La3NiGa10 [Pmmm]; r2SCAN meta-GGA; closest Ga–Ga contact distance: 2.44 angstrom; dNN(Ni–Ga): 2.50 angstrom; dNN(La–Ga): 3.21 angstrom